First-principles data

Formula & Symmetry & Case & Theory & Remark & Result \\
\hline
hexagonal WCr2 & P6_3/mmc & (10-10) face, 12.4 Å film & PET-OMat-S (machine-learned potential) & - & surface energy 3.2 J/m2 \\
alpha-tungsten diphosphide & - & silver replacing tungsten (Ag_W), 10% Ag & r2SCAN & - & lattice constant a 8.544 Å; lattice constant b 3.254 Å; lattice constant c 7.435 Å; mean distance from the doped site to its 11 nearest neighbours 2.826 Å; change in volume per atom 2.429 % \\
tetragonal AgInSn2 & P4/mmm & - & OFR2 & - & density of states within about 0.2 eV of the Fermi level 0.412 states/eV per atom; mean Fermi velocity 9.299 10⁵ m/s \\
orthorhombic TaW3Mo4 & Immm & (010) face, 6.7 Å film & EAM (force field) & - & surface energy 2.3 J/m2 \\
monoclinic HfTiS3Se & Cm & nitrogen replacing sulfur (N_S) (site 6 of 6), 1 in 18 & r²SCAN+D3(BJ) & - & theoretical widest gap near the Fermi level 0.372 eV; theoretical gap between filled and empty levels 0.000 eV \\
monoclinic IrCo2 & C2/m & (001) face, 11.6 Å film & r2SCAN & - & net magnetic moment 1.5 μB/atom \\
monoclinic InGa2AsSb2 & Cm & - & PET-OMat-S (machine-learned potential) & - & formation energy -0.2 eV/atom \\
Sr3Ga2As4 & C2/c & neutral Ga vacancy, 36-atom cell & r²SCAN+D3(BJ) & - & net spin moment of the cell 1 μB; largest spin moment on one atom 0.307 μB \\
rhombohedral RhAgF6 & R-3 & lithium replacing silver (Li_Ag), 1 in 4 & MS-B86bl & doubtful: it includes the strain energy of another functional's geometry & substitution energy -3.6 eV \\
monoclinic In5Al2As6Sb & Cm & neutral hydrogen interstitial (H_i), 28-atom cell, from the pure elements & HSE06 & doubtful: it includes the strain energy of another functional's geometry & formation energy 1.9 eV \\
orthorhombic MgHf2In3 & Cmmm & (100) face, 4.2 Å film & BEEF-vdW & - & work function 4.0 eV \\
CaGeSeO6 & P312 & - & PBEsol & - & mean electron effective mass 0.56 m_e \\
triclinic Ba4PtAg2 & P-1 & neutral barium vacancy (V_Ba) (next to 3 Ag and 2 Pt), 35-atom cell, from the pure elements & MACE-MPA-0 (machine-learned potential) & - & formation energy 2.0 eV \\
monoclinic Sr6SeTe5 & C2/m & neutral tellurium vacancy (V_Te) (site 1 of 3), 36-atom cell & PBEsol & doubtful: the moment doesn't fit the electron count, so bands are partly filled on this k-mesh & net spin moment of the cell 0.750 μB; largest spin moment on one atom 0.019 μB \\
tetragonal Ag3AuGeSb3 & P4/mmm & - & r2SCAN & - & volume 23 Å³/atom \\
PdV2Te6 & - & tungsten replacing vanadium (W_V) in a sheet, 1 in 6 & MACE-MPA-0 (machine-learned potential) & doubtful: it relaxed to a cell whose proportions differ from the given one's by over 8% & substitution energy 0.9 eV \\
Mg8PdAu2 & Immm & In substituting for Mg (next to 2 Au, 8 Mg and 2 Pd), 1 in 32 & r2SCAN & - & density of states within about 0.4 eV of the Fermi level 0.310 states/eV per atom \\
monoclinic K2H2VOF5 & C2/c & lead replacing vanadium (Pb_V), 1 in 4 & PBEsol & - & net spin moment of the cell 5 μB; largest spin moment on one atom 1.330 μB \\
tetragonal Sc4PtIn3 & P4/mmm & (110) face, 11.4 Å film & BEEF-vdW & doubtful: it includes the strain energy of another functional's geometry & surface energy 1.0 J/m2 \\
tetragonal BaCu2Sb2 & P4/nmm & (100) face, 4.6 Å film & HSE06 & doubtful: it includes the strain energy of another functional's geometry & surface energy 0.6 J/m2 \\
LiNbO3-type zinc metastannate & R3c & phosphorus replacing zinc (P_Zn), 1 in 8 & HSE06 & doubtful: it includes the strain energy of another functional's geometry & substitution energy 3.5 eV \\
tetragonal MoMnFeAl & P4mm & titanium replacing manganese (Ti_Mn), 1 in 8 & r²SCAN+rVV10 & - & density of states within about 0.4 eV of the Fermi level 0.556 states/eV per atom \\
Cs2Sn2O3 & R-3m & Ba substituting for Cs (site 2 of 2), 25% Ba & r2SCAN & - & theoretical widest gap near the Fermi level 0.906 eV; theoretical gap between filled and empty levels 0.000 eV \\
cubic manganese aluminum & Pm-3m & magnesium replacing manganese (Mg_Mn), 1 in 16 & HSE06 & - & density of states within about 0.4 eV of the Fermi level 0.312 states/eV per atom; spin polarisation near the Fermi level -50.88 %; largest spin moment on one atom 4.038 μB \\